DFT results

Within r²SCAN, Si on C's site next to interstitial F in 4H-SiC (P63mc) (4H polytype, charge +3, on the C site with 4 Si at 1.89 Å) (remark: such values missed their lab check) is found to have an initial-state C 1s core-level shift ΔE<sub>B</sub> with respect to the perfect crystal for the atom at 2.4 Å from the defect centre of 2.78 eV, an initial-state contribution to the C 1s XPS binding-energy shift from the pristine crystal, averaged over 2 atoms 2.8 Å from the defect centre of 1.23 eV, an initial-state contribution to the C 1s XPS binding-energy shift from the pristine crystal, averaged over 2 atoms 3.2 Å from the defect centre of 0.95 eV, an initial-state contribution to the C 1s XPS binding-energy shift from the pristine crystal, averaged over 2 atoms 3.3 Å from the defect centre of 1.04 eV, an initial-state C 1s core-level shift ΔE<sub>B</sub> with respect to the perfect crystal for the atom at 3.5 Å from the defect centre of 1.33 eV and an initial-state C 1s core-level shift ΔE<sub>B</sub> with respect to the perfect crystal for the atom at 4.4 Å from the defect centre of 2.30 eV.